InGaZnO₄ in a low-density amorphous state at 4.75 g/cm³, O atom (neighbours Ga at 1.85 Å (which has 4 O), Zn at 1.94 Å (4 O), In at 2.17 Å (5 O), In at 2.31 Å (5 O)), defect-free, quenched sample 4; LAK ΔSCF on r2SCAN geometries (remark: not checked against measurements; a learned potential made the glass); O 1s binding energy relative to the average for oxygen in the defect-free film: 0.41 eV